Computed values

When a surface Hf atom (bonded to 4 O and 3 F; 2.7 Å below the adsorbate-free surface's top heavy atom) beside intact adsorbed SiMe3Cl on fluorinated m-HfO<sub>2</sub>(-111) at a coverage of 18.3 F atoms nm⁻² (adsorbed at a surface density of 0.76 × 10¹⁴ per cm²) is calculated with r2SCAN+rVV10 (remark: the surface is metastable, as it has a lower form; a bond of the surface opens), the d<sub>min</sub>(Hf–O) is 1.99 Å, the d<sub>max</sub>(Hf–O) is 2.14 Å, the d<sub>min</sub>(Hf–F) is 2.06 Å and the d<sub>max</sub>(Hf–F) is 2.24 Å.